Calculated properties

Task: estimate the PBEsol+D3(BJ) result for Ba2CdSeO6 [Fm-3m, #225].
Answer: atomic volume 13.2 A^3/atom

Task: estimate the DFT-HSE06 result for BeCd2O3 [Imm2, #44] (-2.4% biaxial strain in the (001) plane).
Answer: lattice parameter a 3.094 Å, unit-cell parameter b 9.606 Å, cell parameter along the c axis 4.900 Å, crystal density 6.428 g/cm³, mean nearest-neighbour distance 1.822 Å and smallest first-neighbour distance of oxygen 1.611 Å

Task: estimate the DFT (LDA) result for ordered Mg0.5Zn0.5O [P-6m2, #187] (+3% biaxial strain in the (10-10) plane).
Answer: atomic volume 11.1 A^3/atom

Task: estimate the HLE16 result for Cs2O8IBr [I-4m2] (+1.5% biaxial strain in the (001) plane, other dimensions held).
Answer: average ε∞ 2.126, long-wavelength refractive index n∞ averaged over polarisation directions 1.458 and optical birefringence (extraordinary minus ordinary) -0.008

Q: What does SG4 give for RhCu5 [P4/mmm, #123]?
A: The density of states within about 0.2 eV of the Fermi energy is 0.678 states/eV per atom.

Task: estimate the r²SCAN+rVV10 result for Sn7PbO12 [P1, #1].
Answer: atomic volume 14.2 A^3/atom

Q: What does DFT-r2SCAN give for Rb2AsOF5 [I4mm, #107] (-0.5% biaxial strain in the (110) plane) (remark: without LO-TO splitting)?
A: The top zone-centre optical mode is 875 cm-1.

Task: estimate the B3PW91 result for InGa5As6 [Pmm2, #25].
Answer: theoretical VBM–CBM gap 1.26 eV

Q: What does rVV10 give for La2NiZn [Amm2, #38] (at 6 GPa)?
A: The density of states within about 0.2 eV of the Fermi energy is 0.975 states/eV per atom and the Fermi-surface average of vF is 2.833 10⁵ m/s.

Q: What does DFT-r2SCAN give for ordered Mg0.5Cd0.5Ge2 [P2/m, #10]?
A: The atomic volume is 21.7 A^3/atom.

Task: estimate the MACE-MPA-0 (machine-learned potential) result for CaAu2Se2 [P-3m1, #164] (remark: without LO-TO splitting).
Answer: top zone-centre optical mode 142 cm-1

Task: estimate the PBEsol+D3(BJ) result for ordered Mg0.5Zn0.5S0.75Se0.25 [Pm, #6].
Answer: atomic volume 21.1 A^3/atom

Task: estimate the N12 result for perovskite Ti3AlC.
Answer: atomic volume 14.1 A^3/atom

Task: estimate the PET-MAD-S 1.6 (machine-learned potential) result for LaCuZn2Ge [Fmm2, #42].
Answer: atomic volume 18.6 A^3/atom

Q: What does DFT-HSE06 give for LaPO4 [I41/a, #88]?
A: The lowest optical phonon frequency at Γ (imaginary shown as negative) is 102.0 cm-1.

Task: estimate the DFT-r2SCAN result for ScTiNi4Al2 [P4/mmm, #123] (on the lattice of ScTiCu4Al2).
Answer: ρab (phonon-limited, 300 K) 37.33 uOhm cm, phonon-induced electrical resistivity in the c direction at 300 K 34.03 uOhm cm, e-ph coupling constant 0.571 and electron mean free path (EMFP) at 300 K 3.571 nm